First-principles data

4H-carborundum, vacancy–Cl complex (v_C–Cl_C), 4H polytype, charge +2, spin 1/2, on the quasi-cubic site of C and the quasi-cubic site of C, about C1 symmetry, nucleus: Si with 2 C at 2.01 to 2.04 Å and 3 Si at 2.30 to 2.65 Å, 2.65 Å from the atom with the most spin; DD-PBE0 on HSE06 geometries; integrated spin magnetization in the atom's Voronoi volume: 0.109 electrons
alpha-quartz SiO2 (P3221), N on O's site next to interstitial H, charge +1, spin 1/2, about C1 symmetry, nucleus: Si with 3 O at 1.58 to 1.59 Å and 1 N at 1.80 Å, 1.8 Å from the atom with the most spin, mean of 2 alike; PBEsol on HSE06 geometries; integrated spin magnetization in the atom's Voronoi volume: -0.006 electrons
hafnium zirconate (HfZrO₄) (Pc), La-for-Hf substitution (La_Hf), polar orthorhombic phase, Hf and Zr in alternate (001) planes, charge +1, spin 1, about C1 symmetry, nucleus: La with 8 O at 2.29 to 3.04 Å, part of the defect, 4.7 Å from the atom with the most spin; r²SCAN on HSE06 geometries (remark: a lower, rearranged state exists; the defect's images may have set the spin's place); integrated spin magnetization in the atom's Voronoi volume: 0.044 electrons
diamond cubic Si (Fd-3m), interstitial Fe, charge 0, spin 1, about Td symmetry, nucleus: Si with 4 Si at 2.36 Å, 6.09 Å from the atom with the most spin, mean of 24 alike; PBEsol on HSE06 geometries; integrated spin magnetization in the atom's Voronoi volume: 0.000 electrons
beta-trisilicon tetranitride, C–C complex (C_Si–C_N), charge +2, spin 1/2, on the N site with 3 Si at a mean 1.73 Å, about Cs symmetry, nucleus: Si with 4 N at 1.71 to 1.80 Å, 4.1 Å from the atom with the most spin, mean of 2 alike; DFT-HSE06; integrated spin magnetization in the atom's Voronoi volume: 0.005 electrons; Ns↑ − Ns↓ in the atom's PAW sphere: 0.001 electrons; PAW-sphere p spin population of the atom: 0.003 electrons; d-orbital spin population in the atom's PAW sphere: 0.001 electrons
monoclinic hafnium dioxide, Fe interstitial (Feᵢ), charge 0, spin 1, about C1 symmetry, nucleus: Fe with 3 O at 1.96 to 2.04 Å and 4 Hf at 2.55 to 2.75 Å, part of the defect and with the most spin; r²SCAN on HSE06 geometries; integrated spin magnetization in the atom's Voronoi volume: 2.403 electrons
hexagonal La2O3 (P-3m1), vacancy of O, charge -1, spin 1/2, on the O site with 6 La at a mean 2.73 Å, about C3v symmetry, nucleus: La with 7 O at 2.31 to 2.75 Å, 3.98 Å from the atom with the most spin, mean of 3 alike; r²SCAN on HSE06 geometries (remark: this charge is never the stable one; the defect's images may have set the spin's place); integrated spin magnetization in the atom's Voronoi volume: 0.007 electrons
zinc-blende SiGe (F-43m), Cu on Si's site, an ordered alloy, charge 0, spin 1/2, about Cs symmetry, nucleus: Ge with 1 Cu at 2.39 Å and 3 Si at 2.39 to 2.40 Å, with the most spin; PBEsol on HSE06 geometries (remark: not the lowest state that a search found; not HSE06's ground state; probably depends on the cell's size; a mean over unlike nuclei or directions; sensitive to the k-mesh); integrated spin magnetization in the atom's Voronoi volume: 0.145 electrons
rutile TiO2 (P42/mnm), W on Ti's site, charge +1, spin 1/2, about D2h symmetry, nucleus: Ti with 6 O at 1.94 to 2.00 Å, 3.6 Å from the atom with the most spin, mean of 4 alike; r²SCAN on HSE06 geometries; integrated spin magnetization in the atom's Voronoi volume: 0.024 electrons
cubic yttrium(III) oxide, H interstitial (Hᵢ), charge 0, spin 1/2, about C3 symmetry, nucleus: Y with 6 O at 2.25 to 2.33 Å, 4.43 Å from the atom with the most spin, mean of 3 alike; DFT-HSE06 (remark: this charge is never the stable one); integrated spin magnetization in the atom's Voronoi volume: 0.001 electrons; PAW-sphere p spin population of the atom: 0.001 electrons; d-orbital spin population in the atom's PAW sphere: 0.001 electrons
disilicon dinitride oxide (Si₂N₂O) (Cmc2₁), Cu-for-Si substitution (Cu_Si), charge -2, spin 1/2, about C1 symmetry, nucleus: Cu with 1 O at 1.85 Å and 3 N at 1.89 to 2.02 Å, part of the defect and with the most spin; PBEsol on HSE06 geometries; integrated spin magnetization in the atom's Voronoi volume: 0.581 electrons